Simulation summary

formula	symmetry	case	theory	lowest zone-centre optic mode frequency (negative when imaginary) [cm^-1]
tetragonal ruthenium tetroxide (RuO4)	#121	at p = 6 GPa	HSE06+D3	152.4
tetragonal Mo2Ru	#139	using the Ta2Ru cell parameters	PET-MAD-S 1.6 (machine-learned potential)	116.3
cubic Mg2Sr	#227	-	DFT-PBEsol	102.8
orthorhombic B4PAsSb2	#25	at p = 4 GPa	DFT-r2SCAN	114.2
trigonal BaZnOTe	#156	-	DFT (LDA)	69.97
monoclinic Ag2HgPbSTe3	#8	-	DFT-r2SCAN	22.49
Sc2Ge	P-3m1	-	DFT (LDA)	186.5
tetragonal ordered In0.5Al0.5P	#122	+3% biaxial strain in (001), no Poisson relaxation	HISS+SOC	96.51